First-principles data

orthorhombic ordered ZrIrSi0.5Ge0.5 (space group Pmn21) | r²SCAN+rVV10 | formation enthalpy: -1.09 eV per atom
ZnGa2Se4 (space group P-42m) | HSE06 | calculated max. energy gap near EF: 2.178 eV | calculated energy of the lowest unoccupied state relative to the highest occupied state: 2.178 eV; vs experiment: ZnGa2Se4 (phase not stated): band gap 2.2 eV (298 K, approximate value)
tetragonal Pd3AgCu2 (space group P4/mmm), neutral vacant copper site (Va_Cu), vs. pure elements, 24 atoms/cell | rev-vdW-DF2 (remark: doubtful: it includes the strain energy of another functional's geometry) | energy of formation: 1.41 eV
SrMgH4 (space group Cmc21), (010) surface, 6.6 Å film | HSE06 | calculated direct band gap: 4.437 eV
CaInB2O6 (space group R-3), Si substituting for In, 1 in 4 | r²SCAN+SOC | DOS within ~0.4 eV of EF: 0.453 states/eV per atom
tetragonal ScTi2Ru3 (space group P4/mmm), nickel on the ruthenium site (Ni_Ru) (next to 6 Ru and 8 Ti), 1 out of 12 | r²SCAN+rVV10 | DOS within ~0.4 eV of EF: 0.339 states/eV per atom
hexagonal WRh3 (space group P63/mmc), rhenium on the tungsten site (Re_W), Re doping level: 25% | LDA | DOS within ~0.4 eV of EF: 0.785 states/eV per atom
tetragonal AuCuIn4 (space group P4/mmm) | SevenNet-l3i5 (machine-learned potential) | modulus of rigidity (Hill average): 12.32 GPa | E_VRH: 34.45 GPa | C11: 72.62 GPa | C12: 47.66 GPa | C13: 47.65 GPa | C33: 75.44 GPa